{"formula": "ScZnGa5 intermetallic", "sg": "P4/mmm", "case": "neutral interstitial boron atom, 28-atom cell", "xc": "HSE06", "density of states within about 0.4 eV of the Fermi level [states/eV per atom]": 0.295}